RuSn<sub>5</sub>Pb<sub>3</sub> [P-62m] by r2SCAN → ΔE<sub>f</sub> 0.1 eV atom⁻¹
Mg<sub>2</sub>Ni<sub>3</sub>As(10-10) [P6<sub>3</sub>/mmc], 12.9-Å-thick slab by r2SCAN → surface energy γ 1.6 J m-2